First-principles data

When an inhibitor layer of CF3COOH (bound by CF3COOH + OH* → C2O2F3* + H2O) on amorphous SiO₂ with 4.1 OH/nm² (1.45 nm² cell, 0.7 molecules per nm²) is calculated with r2SCAN+rVV10 (remark: one patch of a glass that a learned potential made; the slab has a lower form), the slab highest occupied molecular orbital (HOMO) energy, E − E_vac is -8.50 eV and the slab CBM vs. vacuum is -3.11 eV.

When HCl-dosed m-HfO₂(-111), initially clean, at an uptake of 3.1 HCl nm⁻² (1.31 nm² cell) is calculated with HSE06//r2SCAN+rVV10 (remark: a rebuilt layer, which a real surface needn't reach), the Ev of the slab relative to E_vac is -8.07 eV and the LUMO level of the slab relative to vacuum is -2.71 eV.

When the etch step (*C)3SiH + CH3(g) → (*C)3Si• + CH4(g) (CH3• taking H) on H-covered 4H-SiC(0001) with one adatom bound to each topmost Si (0.98 nm² cell) is calculated with r2SCAN+rVV10 (remark: on the hexagonally stacked one of this polytype's two terraces), the slab valence band maximum (VBM) including surface states, relative to vacuum, before reaction is -6.13 eV, the vacuum-aligned LUMO level of the starting slab is -3.29 eV and the μ⊥(TS) − μ⊥(initial surface) per cell, positive toward the vacuum is 0.05 e Å.

We ran r2SCAN+rVV10 on the etch step (*Si)2(*SiF)SnF + HF(g) → (*Si)2SnF2 + *SiHF (HF breaking the Sn-Si dimer bond; Sn in place of the reacting Si atom) on fluorine-passivated Si(100)-2×1 surface with one fluorine atom on each dimer atom (1.18 nm² cell) (remark: its k-points omit Γ, so the gap may be too wide) and found that its slab valence band maximum (VBM) including surface states, relative to vacuum, before reaction is -6.86 eV and its vacuum-aligned LUMO level of the starting slab is -5.47 eV.

We ran r2SCAN+rVV10 on the reaction Si2H5* + H* → SiH2* + SiH4(g) (elimination from an adsorbed fragment; the group's SiH3 leaves with the other site's H, and its Si atom bonds to that site) at two bonded surface atoms (Ge-Si2H5 and Ge-H) on H-terminated Si(110) (except at the reaction site) (1.25 nm² cell) (remark: its k-points omit Γ, so the gap may be too wide) and found that its highest occupied orbital energy E_HOMO of the unreacted slab (vacuum level at zero) is -5.29 eV, its E_LUMO − E_vac of the slab before reaction is -3.25 eV and its vacuum-referenced highest occupied level of the reacted slab once any volatile product has desorbed is -4.94 eV.

We ran r2SCAN+rVV10 on β-Si3N4(0001) with 6.0 Cl and 6.0 NH per nm² (1.50 nm² cell) (remark: one edge is a state of the slab's back) and found that its slab highest occupied molecular orbital (HOMO) energy, E − E_vac is -6.46 eV and its slab CBM vs. vacuum is -1.82 eV.

We ran r2SCAN+rVV10 on fluorinated α-Al₂O₃(0001) with a bridging F coverage of 15.3 per nm², in which 2.2 O per nm² have been replaced by 2 F each (1.37 nm² cell) (remark: a rebuilt layer, which a real surface needn't reach) and found that its Ev of the slab relative to E_vac is -9.02 eV and its LUMO level of the slab relative to vacuum is -2.33 eV.

We ran r2SCAN+rVV10 on the etch step *NH + HCl(g) → Cl (on 1 Al) + *NH-H (HCl splitting its H-Cl bond; once the site has reacted with 1 HCl) on clean AlN(10-10) (0.93 nm² cell) and found that its slab valence band maximum (VBM) including surface states, relative to vacuum, before reaction is -6.24 eV, its vacuum-aligned LUMO level of the starting slab is -3.24 eV and its μ⊥(TS) − μ⊥(initial surface) per cell, positive toward the vacuum is 0.09 e Å.

When a neutral Sn atom on Si's site in (001)-oriented silicon strained +1.5% in plane, with its 2×1 surface capped by hydrogen (2.44 nm² cell) is calculated with r2SCAN+rVV10 (remark: its k-points omit Γ, so the gap may be too wide), the highest occupied level of the slab (with Sn in the sixth atomic layer, relative to vacuum) is -5.00 eV, the lowest unoccupied level of the slab (with Sn in the sixth atomic layer, relative to vacuum) is -3.72 eV, the highest occupied level of the slab (with Sn in the ninth atomic layer, relative to vacuum) is -5.00 eV and the lowest unoccupied level of the slab (with Sn in the ninth atomic layer, relative to vacuum) is -3.73 eV.

When hydroxylated anatase TiO₂(001) with 4.7 terminal OH/nm² after adsorption of 6.2 HCl/nm² (1.28 nm² cell) is calculated with HSE06//r2SCAN+rVV10, the Ev of the slab relative to E_vac is -8.28 eV and the LUMO level of the slab relative to vacuum is -4.99 eV.